DFT results

With LAK on r2SCAN geometries, we obtain for an O atom (bonded to 1 In and 2 Ga; 4.00 Å from the defect) at interstitial H (charge +1; as a hydroxyl; nearest metals Ga at 2.4 Å, Zn at 2.5 Å, Ga at 2.7 Å, Ga at 3.4 Å and Zn at 3.5 Å) in amorphous InGaZnO4 of low density (5.24 g/cm³) (remark: such values missed their lab check; a learned potential made the glass) a ¹⁷O quadrupole coupling constant (C_Q) of 4.85 MHz.